First-principles data

Task: estimate the GAM result for a nanosheet of Pd2 Pt1 Se3 Te3 (remark: doubtful).
Answer: IP 4.49 eV

Task: estimate the MS-B86bl result for a sheet of PdGeSe4 (P2/m) (2 layers).
Answer: IP 5.56 eV

In the lab, SiO2 (amorphous) shows an ionisation energy of 9.4 eV.
Q: What does AM05 give for the (001) surface of silica (SiO2) (P21/c) (film 4.1 angstroms in thickness)?
A: The IP is 8.29 eV.

Q: What does HSEsol give for the (110) surface of B-Ta2O5 (C2/c) (9.1 Å film)?
A: The IP is 7.64 eV.

Task: estimate the TASK result for a (10-10) surface slab of Ca1 Cd1 Cs2 I6 (thickness ≈ 7 Å, Br substituted for the outermost I).
Answer: IP 5.73 eV

Q: What does DFT-r2SCAN give for the (100) surface of Ag1 Sc1 Se2 (P212121) (film 6.0 angstroms in thickness)?
A: The IP is 5.49 eV.

Q: What does DFT (LDA) give for the (010) surface of ordered In0.25Al0.75As0.75Sb0.25 (Cm) (film 8.3 angstroms in thickness)?
A: The IP is 5.28 eV.

Q: What does DFT-PBEsol give for the (010) surface of sodium nickel oxide (NaNiO2) (P21/c) (film 6.0 angstroms in thickness)?
A: The IP is 3.91 eV.

Task: estimate the DFT-r2SCAN result for the (010) surface of Co3 O6 Rb1 (C2/m) (film 4.2 angstroms in thickness).
Answer: IP 5.68 eV

Q: What does DFT-PBEsol give for a nanosheet of B1 O3 Sb1?
A: The IP is 5.85 eV.

Q: What does DFT-PBEsol give for the (100) surface of B1 Ca1 N1 Pd1 (P4/nmm) (film 9.3 angstroms in thickness)?
A: The IP is 2.98 eV.

Q: What does DFT-PBEsol give for the (100) surface of ordered Ga0.6Al0.4As (I-4m2) (film 6.0 angstroms in thickness)?
A: The IP is 5.14 eV.

Q: What does DFT-PBEsol give for the (010) surface of Bi1 Cl1 Mn1 S2 (Pnma) (film 3.8 angstroms in thickness) (remark: not the ground state)?
A: The IP is 5.35 eV.

Task: estimate the DFT-PBEsol result for the (100) surface of Rb2PdH4 (P42/mnm) (5.8 Å film).
Answer: IP 4.44 eV

Q: What does rVV10 give for the (001) surface of LiCdBO3 (P-1) (11.0 Å film)?
A: The IP is 6.07 eV.

Task: estimate the DFT-HSE06 result for the (010) surface of ErSeO3Cl (Pnma) (6.9 Å film).
Answer: IP 8.23 eV

Task: estimate the r2SCAN+rVV10 result for a nanosheet of ordered CrSeCl0.5I0.5 (Pmm2) (2-layer-thick film) (remark: doubtful).
Answer: IP 6.44 eV

Q: What does DFT-PBEsol give for the (11-20) surface of Cd1 Ge1 O6 Te1 (P312) (film 7.6 angstroms in thickness)?
A: The IP is 7.25 eV.

Q: What does DFT-r2SCAN give for the (100) surface of Cs2AuBr7 (I4/mmm) (11.9 Å film)?
A: The IP is 6.51 eV.

Task: estimate the DFT-r2SCAN result for the (001) surface of potassium hexabromoosmate (K2OsBr6) (C2/m) (film 11.9 angstroms in thickness).
Answer: IP 5.28 eV

Q: What does DFT-r2SCAN give for the (100) surface of Ag2InGaSe2Te2 (C2) (12.5 Å film)?
A: The IP is 5.56 eV.

Q: What does DFT-r2SCAN give for a sheet of Ge3S2I2 (C2/m) (1 layer)?
A: The IP is 5.40 eV.

Q: What does r2SCAN+D3(BJ) give for a nanosheet of Br1 H1 I1 Y1 (R3m) (number of layers: 1) (remark: doubtful)?
A: The IP is 6.57 eV.

Q: What does r2SCAN+D3(BJ) give for a sheet of Zr3TiS8 (R-3m) (1 layer)?
A: The IP is 6.63 eV.